DFT results

formula  system  functional  remark  thermochemical threshold energy at 0 K [eV]
electron-induced dipolar dissociation of gaseous CuClBr into Cl⁻ and CuBr⁺  -  PBE0-D3(BJ)//ωB97X-D3(BJ)  not checked against measurements  8.70
gas-phase dissociative ionization e⁻ + VO(OiPr)2 → VO(OiPr) + OiPr⁺ (rearranged) + 2 e⁻  -  PBE0-D3(BJ)//ωB97X-D3(BJ)  not checked against measurements  9.89
gas-phase ion-pair formation e⁻ + Mo(EtCp)(CO)2(NO) → Mo(EtCp)(CO)2⁺ (rearranged) + NO⁻ + e⁻  -  PBE0-D3(BJ)//ωB97X-D3(BJ)  not checked against measurements; a ground state's spin is unsure  9.97
dissociative electron ionisation of an isolated RhHCl molecule giving neutral RhCl, H⁺ and 2 outgoing electrons  -  r2SCAN-D4//ωB97X-D3(BJ)  not checked against measurements  16.28
dissociative electron ionisation of an isolated RhHF2 molecule giving neutral RhF2, H⁺ and 2 outgoing electrons  -  B2GP-PLYP-D3(BJ)//ωB97X-D3(BJ)  not checked against measurements  15.55
gas-phase dissociative electron attachment e⁻ + MoMe(CO)3 → MoMe(CO)2⁻ + CO  -  ωB97M-V//ωB97X-D3(BJ)  not checked against measurements; a ground state's spin is unsure  0.02
the gas-phase dissociative ionization e⁻ + YCl2(SMe) → YCl(SMe) + Cl⁺ + 2 e⁻  -  CCSD(T)//ωB97X-D3(BJ)  not checked against measurements  18.28
gas-phase dissociative ionization e⁻ + AlMe(SiMe3) → AlMe⁺ + SiMe3 + 2 e⁻  -  ωB97M-V//ωB97X-D3(BJ)  not checked against measurements  9.03
gas-phase DEA reaction SiCl3Br + e⁻ → SiCl3 + Br⁻  -  ωB97M-V//ωB97X-D3(BJ)  not checked against measurements  0.68
gas-phase dissociative electron attachment e⁻ + CuCl(CNMe) → Cu(CNMe)⁻ (as loosely held pieces) + Cl  CNMe: methyl isocyanide  B2GP-PLYP-D3(BJ)//ωB97X-D3(BJ)  not checked against measurements  4.53
process e⁻ + RuCl2(NH2) → RuCl2 + NH2⁻ (dissociative attachment, gas phase)  -  r2SCAN-D4//ωB97X-D3(BJ)  not checked against measurements  1.75
Mo(NH2)2⁺ + NH2 + 2e⁻ channel in electron ionization of gas-phase Mo(NH2)3  -  ωB97M-V//ωB97X-D3(BJ)  not checked against measurements  10.44